{"compound": "PdBaO2", "space_group": "Cmcm", "system": "at 300 K", "method": "r2SCAN", "median speed of the phonons responsible for heat conduction along the easiest heat-flow direction [km/s]": 2.6, "median lifetime of the phonons responsible for heat conduction along the easiest heat-flow direction [ps]": 3.9}